crystal & symmetry & system & functional & remark & electron effective mass [m_e] & expt. \\
\hline
ordered Ba0.5Sr0.5TiO3 & Cmmm & at the lattice parameters of BaSrHf2O6 & PBE & doubtful & 0.68 & - \\
HgTe & P3221 & (0001)-plane biaxial strain: +2%, cell clamped out of plane & r2SCAN & - & 0.47 & unstrained HgTe (phase not stated): electron mass 0.031 m_e (4.4 K, interband magnetoabsorption) \\
ZrSSe & P3m1 & - & optB88-vdW & - & 0.57 & - \\
ordered Sc0.625Al0.375N & R-3m & pressure: 8 GPa & r²SCAN+rVV10 & - & 0.34 & - \\
cotunnite-type CaH2 & - & ε_biax = -1.6% in the (010) plane & PBE & doubtful: the result may have an error that comes from the set-up or the analysis & 0.74 & - \\
CaTiO3 & R-3 & - & PBEsol & doubtful & 2.65 & - \\
HgZn7Te8 & Pm & +3% biaxial strain in the (010) plane & r2SCAN & - & 0.09 & - \\
ScGa3O6 & Cm & - & PBEsol & - & 0.28 & - \\
Sc2AlN3 & C2/c & - & LDA & doubtful & 0.29 & - \\
GeF4 & I4/mmm & at 2 GPa & PBE+D3(BJ) & - & 0.68 & - \\
YGaAlN3 & P3m1 & - & PBE & - & 0.22 & - \\
AuCrS2 & R-3m & - & PBE & - & 0.55 & - \\
cubic perovskite PbSnO3 & - & - & r2SCAN & - & 0.27 & - \\
Mg2AsI & R3m & - & optB88-vdW & - & 0.16 & - \\
CdS & P63mc & at the lattice parameters of CdSe & PBEsol & - & 0.10 & unstrained CdS (hexagonal, P63mc): electron mass 0.21 m_e \\
ZnPbO2 & P4mm & -2% uniaxial strain parallel to [100] & LDA & - & 0.56 & - \\
ordered LiTa0.5Nb0.5O3 & P4/m & - & mBJ & - & 0.61 & - \\
BaPbHf2O6 & P4/mmm & - & PBE & doubtful & 0.84 & - \\
ordered Sn0.75Ge0.25O & Cm & - & LDA & - & 0.33 & - \\
Li3PS4 & I-42m & +2% uniaxial strain along [110] & PBEsol & doubtful & 1.19 & - \\
ordered W0.25Mo0.75S2 & P-6m2 & - & WC & - & 0.58 & - \\
ordered Zr0.5Ti0.5O2 & Pmn21 & - & PBEsol & - & 0.93 & - \\
Hg2FI & I4mm & - & rev-vdW-DF2 & - & 0.64 & - \\
α-Si3N4 & - & (11-20)-plane biaxial strain: +3%, cell clamped out of plane & GFN1-xTB (tight binding) & - & 0.95 & Si3N4 (amorphous): electron mass 0.5 m_e (film, approximate value) \\